Computed values

We ran r2SCAN+U on BaO10P2V2 in No. 14 and found that its EFG tensor eigenvalue V_zz for Ba is -9.23 ×10²¹ V/m², its asymmetry parameter of the electric field gradient at Ba is 0.91, its abs(C_Q) for Ba is 52.6 MHz and its Ba NQR frequency ν_NQR (highest line) is 29.8 MHz.
We ran r2SCAN+U on pseudobrookite-type CoO5Ti2 and found that its total magnetic moment per atom is 0.00 μB per atom.
We ran r2SCAN on the Ti-Pd-Zn compound Ti4Pd2Zn5 in No. 10 and found that its ΔE_f is -0.32 eV per atom.
When K2O2Se2U in No. 12 is calculated with r2SCAN, the hole eff. mass (5° from c) is 2.0 m_e, the m*_h,b is 4.7 m_e and the m* of holes at 5° from the normal to (100) is 8.3 m_e.
We ran HSE06 on PdPt2F9 in C2 and found that its calculated direct gap E_g^dir is 1.11 eV.
When lithium iron chromium oxide (LiFe4CrO8) in No. 12 is calculated with r2SCAN+U, the average net Bader charge per Li atom is 0.90 e, the average net Bader charge per Fe atom is 1.87 e, the average net Bader charge per Cr atom is 1.88 e and the average net Bader charge per O atom is -1.28 e.
When Ca3ZnIn12 in P4/mmm is calculated with r2SCAN (remark: metallic, and in good metals electrons carry most of the heat), the B/G is 2.69, the longitudinal acoustic velocity is 3.13 km/s, the speed of sound (transverse waves) is 1.56 km/s, the average acoustic velocity is 1.75 km/s, the Debye temp. is 178 K and the κ_L,min is 0.40 W/(m·K).
We ran r2SCAN on the Y-Ni-Au compound YNi4Au in No. 216 and found that its N_4d(E_F) of Y in states/(eV·Y atom) is 0.46, its N_3d(E_F) of Ni in states/(eV·Ni atom) is 0.98 and its N_5d(E_F) of Au in states/(eV·Au atom) is 0.084.
We ran r2SCAN on P2Se3TeY6 in No. 12 and found that its EFG tensor eigenvalue V_zz for P is 0.41 ×10²¹ V/m², its asymmetry parameter of the electric field gradient at P is 0.54, its EFG tensor eigenvalue V_zz for Te is 2.77 ×10²¹ V/m² and its asymmetry parameter of the electric field gradient at Te is 0.38.
We ran HSE06 on lithium silver rhodium fluoride (LiAgRhF5) in No. 15 and found that its calculated bandgap is 3.53 eV.
We ran r2SCAN on the Sc-Au-Zn-In compound Sc2Au4ZnIn in No. 166 and found that its abs(C_Q) for Zn is 3.92 MHz, its Zn NQR frequency ν_NQR (highest line) is 1.18 MHz, its EFG tensor eigenvalue V_zz for In is 0.77 ×10²¹ V/m², its asymmetry parameter of the electric field gradient at In is 0.00, its abs(C_Q) for In is 14.4 MHz and its In NQR frequency ν_NQR (highest line) is 2.40 MHz.
When AsOPtY in No. 129 is calculated with r2SCAN, the nearest-neighbour bond length d(Y–O) is 2.29 Å and the nearest-neighbour bond length d(Pt–As) is 2.49 Å.
When titanium fluoride (TiF3) in No. 65 is calculated with HSE06, the calculated bandgap is 2.61 eV.
We ran r2SCAN+rVV10 on Ca2ORa2Sb2 in No. 139 and found that its average volume of radium atoms by Bader partitioning is 34.4 Å^3, its average volume of calcium atoms by Bader partitioning is 14.2 Å^3, its average volume of antimony atoms by Bader partitioning is 52.6 Å^3 and its average volume of oxygen atoms by Bader partitioning is 18.0 Å^3.
We ran r2SCAN on Sr3LaIr8 in R3m and found that its calculated bandgap is 0.00 eV.
When strontium nickel titanium oxide (SrNi2Ti2O7) in No. 42 is calculated with r2SCAN+U, the bulk elastic modulus is 143 GPa.
We ran r2SCAN on calcium silver gallium fluoride (Ca2AgGaF8) in No. 65 and found that its EFG tensor eigenvalue V_zz for Ga is 3.22 ×10²¹ V/m², its asymmetry parameter of the electric field gradient at Ga is 0.12, its abs(C_Q) for Ga is 13.3 MHz and its Ga NQR frequency ν_NQR (highest line) is 6.67 MHz.
We ran r2SCAN+rVV10 on As4SiSr3 in No. 62 and found that its m*_h,b is 0.26 m_e, its hole eff. mass (c direction) is 0.74 m_e and its m_h* (∥ a) is 3.3 m_e.
When orthorhombic BaCl2 in No. 62 is calculated with r2SCAN+rVV10, the nearest-neighbour bond length d(Ba–Cl) is 3.05 Å.
We ran r2SCAN on Mg3Zn9Al2 in Immm and found that its average net Bader charge per Mg atom is 1.58 e, its average net Bader charge per Zn atom is -0.70 e and its average net Bader charge per Al atom is 0.77 e.
We ran r2SCAN+rVV10 on titanium iridium selenide (Ti2IrSe6) in No. 12 and found that its nearest-neighbour bond length d(Ti–Se) is 2.45 Å and its nearest-neighbour bond length d(Ir–Se) is 2.51 Å.
When cesium mercury sulfide (Cs6HgS4) in No. 186 is calculated with r2SCAN+rVV10, the average volume of cesium atoms by Bader partitioning is 37.9 Å^3, the average volume of mercury atoms by Bader partitioning is 24.3 Å^3 and the average volume of sulfur atoms by Bader partitioning is 36.6 Å^3.
We ran r2SCAN shifted to the HSE06 gap on Eu2S4Si in No. 4 and found that its index of refraction at 589 nm approximately perpendicular to the bc-plane is 2.42, its real part of the refractive index for E ∥ b at 589 nm is 2.47 and its refractive index (589 nm, 4° from c) is 2.72.
We ran r2SCAN+SOC on YAuSnTe3 in P21/m and found that its spin-splitting energy ΔE (VB) is 0.00 meV, its valence-band spin-splitting coefficient α is 0.00 eV Å, its spin-orbit-induced spin splitting in the conduction band is 0.00 meV and its coefficient α of the linear-in-k spin splitting in the conduction band is 0.00 eV Å.
We ran r2SCAN on the Ba-Zn-Ga-Sn compound Ba2Zn3Ga4Sn in No. 115 and found that its ρλ product along the least favorable axis is 37.9 ×10⁻¹⁶ Ω m².
We ran r2SCAN on the Sr-Ag-Ga compound Sr3AgGa3 in No. 12 and found that its EFG tensor eigenvalue V_zz for Ag is 11.6 ×10²¹ V/m² and its asymmetry parameter of the electric field gradient at Ag is 0.28.
When As3Co2NaO10 in No. 2 is calculated with r2SCAN+U, the electron effective mass at 13° from the normal to the bc plane is 0.42 m_e and the conduction-band effective mass normal to that direction is 0.45 m_e.
When magnesium titanium sulfide (MgTi3S6) in No. 164 is calculated with r2SCAN+rVV10, the intensity reflection coefficient at 450 nm is 29 %, the intensity reflection coefficient at 550 nm is 29 %, the intensity reflection coefficient at 633 nm is 30 % and the intensity reflection coefficient at 650 nm is 29 %.
When CrH12N4O4Pd in No. 141 is calculated with r2SCAN+rVV10, the Pd 4d orbital occupancy per atom is 8.7, the palladium 4d band centre (filled states only, valence band top at zero) is -1.00 eV, the Cr 3d orbital occupancy per atom is 3.9, the chromium 3d band centre (filled states only, valence band top at zero) is -3.85 eV, the O 2p orbital occupancy per atom is 4.7 and the oxygen 2p band centre (filled states only, valence band top at zero) is -2.35 eV.
We ran r2SCAN on tantalum chromium aluminum carbide (Ta3CrAl2C2) in No. 156 and found that its interband ε_2 averaged over 800–2500 nm is 31.
We ran r2SCAN+rVV10 on rubidium calcium chloride (Rb4CaCl6) in No. 167 and found that its mean atomic volume is 31.8 Å3/atom.
We ran r2SCAN on titanium niobium gallium carbide (TiNbGaC) in No. 187 and found that its bulk elastic modulus is 174 GPa.